Computed values

baddeleyite (zirconia), substitutional C impurity at the O site complexed with a substitutional Si impurity at the Zr site, charge +1, spin 1/2, on the O site with 4 Zr at a mean 2.21 Å, about C1 symmetry, nucleus: Zr with 7 O at 2.02 to 2.31 Å, 3.21 Å from the atom with the most spin
functional: r²SCAN on HSE06 geometries
remark: this charge is never the stable one; the isotropic part lacks core polarization; in a test radical the isotropic part was over 25% off the all-electron value
axial ⁹¹Zr hyperfine coupling b (A∥ = a + 2b): -1.27 MHz

HfZrO4 [Pc], Al on Hf's site next to Y on Hf's site, polar orthorhombic phase, Hf and Zr in alternate (001) planes, charge -1, spin 1/2, about C1 symmetry, nucleus: Zr with 7 O at 2.06 to 2.33 Å, 3.62 Å from the atom with the most spin
functional: PBEsol on HSE06 geometries
remark: this charge is never the stable one; the isotropic part lacks core polarization
axial ⁹¹Zr hyperfine coupling b (A∥ = a + 2b): -0.55 MHz

tetragonal zirconium silicate [I4₁/amd], substitutional F impurity at the O site complexed with a Zr vacancy, charge 0, spin 1/2, about C1 symmetry, nucleus: Zr with 8 O at 2.13 to 2.28 Å, 4.16 Å from the atom with the most spin
functional: r²SCAN on HSE06 geometries
remark: this charge is never the stable one; the isotropic part lacks core polarization; in a test radical the isotropic part was over 25% off the all-electron value
axial ⁹¹Zr hyperfine coupling b (A∥ = a + 2b): -0.18 MHz

aluminum nitride, substitutional Ti impurity at the Al site complexed with a substitutional Zr impurity at the Al site, charge 0, spin 1, about Cs symmetry, nucleus: Zr with 5 N at 2.03 to 2.70 Å, part of the defect, 2.81 Å from the atom with the most spin
functional: PBEsol on HSE06 geometries
remark: hardly checked against measurements for such a metal; the ground state is unsure; the orbital term is left out, and may be large; the isotropic part lacks core polarization
axial ⁹¹Zr hyperfine coupling b (A∥ = a + 2b): -5.20 MHz

alpha-quartz silica [P3₂21], substitutional S impurity at the O site complexed with a substitutional Zr impurity at the Si site, charge +1, spin 1/2, about C1 symmetry, nucleus: Zr with 5 O at 1.90 to 2.57 Å and 1 S at 2.75 Å, part of the defect, 2.75 Å from the atom with the most spin
functional: DD-PBE0 on HSE06 geometries
remark: the isotropic part lacks core polarization
axial ⁹¹Zr hyperfine coupling b (A∥ = a + 2b): 0.38 MHz

hexagonal lanthanum oxide [P-3m1], substitutional Zr impurity at the La site complexed with an O vacancy, charge -2, spin 3/2, on the O site with 4 La at a mean 2.39 Å, about C3v symmetry, nucleus: Zr with 3 O at 2.06 Å, part of the defect, 3.42 Å from the atom with the most spin
functional: r²SCAN on HSE06 geometries
remark: hardly checked against measurements for such a metal; the isotropic part lacks core polarization; in a test radical the isotropic part was over 25% off the all-electron value
axial ⁹¹Zr hyperfine coupling b (A∥ = a + 2b): -2.16 MHz

monoclinic HfO2 [P21/c], Y on Hf's site next to Zr on Hf's site, charge 0, spin 1/2, about C1 symmetry, nucleus: Zr with 7 O at 1.99 to 2.26 Å, part of the defect, 3.72 Å from the atom with the most spin
functional: DD-PBE0 on HSE06 geometries
remark: the isotropic part lacks core polarization
axial ⁹¹Zr hyperfine coupling b (A∥ = a + 2b): -0.13 MHz